{"compound": "bare (0001) face of ruthenium", "system": "tetrakis(ethylmethylamido)hafnium adsorbed on a full inhibitor layer of 3-hexyne (bound by hexyne → C6H9* + ½ H2; 3.2 per nm²), less one molecule per cell,, 1.57 nm² cell, gas at 10 Pa", "method": "transition-state theory on rev-vdW-DF2//r2SCAN+rVV10", "remark": "not checked against measurements; with estimated vibrations", "log10 of the equilibrium fractional coverage by the intact molecule, ignoring reactions (250 °C)": -11.5}
{"compound": "bare (110) face of tungsten", "system": "bis(tert-butylimido)bis(dimethylamido)molybdenum adsorbed on a full inhibitor layer of 3-hexyne (bound by hexyne → C6H9* + ½ H2; 3.4 per nm²), less one molecule per cell,, 1.48 nm² cell, gas at 10 Pa", "method": "transition-state theory on rev-vdW-DF2//r2SCAN+rVV10", "remark": "not checked against measurements; with estimated vibrations", "log10 of the equilibrium fractional coverage by the intact molecule, ignoring reactions (250 °C)": -9.2}
{"compound": "amorphous SiO2 surface with an OH density of 4.1 nm⁻²", "system": "MoCl5 adsorbed on a full inhibitor layer of 2,2,6,6-tetramethyl-3,5-heptanedione (enol) (bound by Hthd + OH* → C11H19O2* + H2O; 1.4 per nm²), less one molecule per cell,, 1.45 nm² cell, gas at 10 Pa", "method": "transition-state theory on rev-vdW-DF2//r2SCAN+rVV10", "remark": "not checked against measurements; one patch of a glass that a learned potential made; the slab has a lower form; with estimated vibrations", "log10 of the equilibrium fractional coverage by the intact molecule, ignoring reactions (400 °C)": -5.8}
{"compound": "a-Si3N4 with 4.3 NH2/nm² and 4.3 NH/nm²", "system": "bis(tert-butylimido)bis(dimethylamido)molybdenum adsorbed on a full inhibitor layer of acetic acid (bound by AcOH + NH2* → C2H3O2* + NH3; 4.3 per nm²), less one molecule per cell,, 1.16 nm² cell, gas at 10 Pa", "method": "transition-state theory on HSE06-D3(BJ)//r2SCAN+rVV10", "remark": "not checked against measurements; one patch of a glass that a learned potential made; the slab has a lower form; with estimated vibrations", "log10 of the equilibrium fractional coverage by the intact molecule, ignoring reactions (250 °C)": -6.8}